DFT results

ordered Hf0.5Ti0.5N [P4/nmm, no. 129]
functional: PBEsol
lowest q = 0 optical phonon frequency ν_opt (minus sign if imaginary): 116.9 cm-1
basal-plane resistivity due to electron-phonon scattering at 300 K: 23.48 uOhm cm
phonon resistivity ρ_ph parallel to c at T = 300 K: 27.21 uOhm cm
electron-phonon coupling strength λ: 1.005
mean free path of electrons at 300 K: 3.401 nm